Simulation summary

crystal, symmetry, system, theory, remark, result
tetragonal TiTaRuCo, "P4mm, No. 99", "+3% biaxial strain in the (110) plane, other dimensions held", PBE, -, average nearest-neighbour interatomic distance 2.678 angstrom; smallest first-neighbour distance of tantalum 2.695 angstrom; distance from Ta to its farthest first-shell neighbor 3.252 angstrom
monoclinic HfZr3N4, "C2/m, No. 12", "+2.4% uniaxial strain along [100], other dimensions held", PBEsol, -, average nearest-neighbour interatomic distance 2.260 angstrom; smallest first-neighbour distance of hafnium 2.234 angstrom; distance from Hf to its farthest first-shell neighbor 2.298 angstrom
hexagonal Sc2GaAlO6, "P-6m2, No. 187", "+2.4% uniaxial strain along [11-20], other dimensions held", PBEsol, -, average nearest-neighbour interatomic distance 1.947 angstrom; smallest first-neighbour distance of aluminum 1.861 angstrom; distance from Al to its farthest first-shell neighbor 1.906 angstrom
Sn4S5Te2Se, -, "atomically thin sheet, -0.5% biaxial strain in its plane", PBE, -, average nearest-neighbour interatomic distance 2.664 angstrom; geometric thickness (center to center of the outermost atoms) 3.592 angstrom; smallest first-neighbour distance of sulfur 2.584 angstrom; distance from S to its farthest first-shell neighbor 2.641 angstrom
cubic ZnSe, "F-43m, No. 216", on the lattice of ZnS, PBEsol, -, average nearest-neighbour interatomic distance 2.319 angstrom; avg. NN distance at the Se site (4 neighbors) 2.319 angstrom
rhombohedral GaAl6As7, "R3m, No. 160", +3.38% shear strain between [0001] and [1-100], PBE, -, average nearest-neighbour interatomic distance 2.472 angstrom; smallest first-neighbour distance of arsenic 2.469 angstrom; distance from As to its farthest first-shell neighbor 2.494 angstrom
trigonal NbSnTe4, "P-3m1, No. 164", on the lattice of VSnTe4, PBE+D3(BJ), -, average nearest-neighbour interatomic distance 2.879 angstrom; avg. NN distance at the Nb site (6 neighbors) 2.826 angstrom
tetragonal Mn4SeTe3, "P4mm, No. 99", on the lattice of Fe4SeTe3, PBE+D3(BJ), -, average nearest-neighbour interatomic distance 2.478 angstrom; avg. NN distance at the Mn site (8 neighbors) 2.517 angstrom
BiSb3Se3Te3, -, "atomically thin sheet, +3% uniaxial strain in its plane, at right angles to a shortest lattice vector, other dimensions held", PBEsol, -, average nearest-neighbour interatomic distance 2.863 angstrom; geometric thickness (center to center of the outermost atoms) 7.228 angstrom; smallest first-neighbour distance of selenium 2.708 angstrom; distance from Se to its farthest first-shell neighbor 2.935 angstrom
monoclinic YGa3N4, "Pm, No. 6", on the lattice of InGa3N4, PBE, -, average nearest-neighbour interatomic distance 1.968 angstrom; avg. NN distance at the Y site (4 neighbors) 2.185 angstrom
monoclinic CdSnO2, "P2_1/m, No. 11", on the lattice of MgSnO2, r2SCAN+D3(BJ), -, average nearest-neighbour interatomic distance 2.068 angstrom; avg. NN distance at the Cd site (4 neighbors) 2.248 angstrom
Pt5InAs, P4/mmm, on the lattice of Pt5InSi, PBE, -, average nearest-neighbour interatomic distance 2.603 angstrom; avg. NN distance at the As site (8 neighbors) 2.514 angstrom
orthorhombic NbO2, "Pbca, No. 61", "+2% biaxial strain in the (001) plane, other dimensions held", PBE, -, average nearest-neighbour interatomic distance 2.085 angstrom; smallest first-neighbour distance of oxygen 2.045 angstrom; distance from O to its farthest first-shell neighbor 2.231 angstrom
Na3As-type Na3Sb, -, "+2.4% biaxial strain in the (11-20) plane, other dimensions held", PBEsol, -, average nearest-neighbour interatomic distance 3.150 angstrom; smallest first-neighbour distance of sodium 3.091 angstrom; distance from Na to its farthest first-shell neighbor 3.564 angstrom
orthorhombic Pb2ZrTiO6, "Imm2, No. 44", -, r2SCAN, doubtful: the cell's symmetry or starting geometry may have kept it from a lower structure, average nearest-neighbour interatomic distance 2.039 angstrom; smallest first-neighbour distance of oxygen 1.873 angstrom; distance from O to its farthest first-shell neighbor 2.123 angstrom
TiBiFe2O6, R3, "+2% biaxial strain in the (0001) plane, other dimensions held", PBEsol, -, average nearest-neighbour interatomic distance 2.005 angstrom; smallest first-neighbour distance of iron 1.971 angstrom; distance from Fe to its farthest first-shell neighbor 2.224 angstrom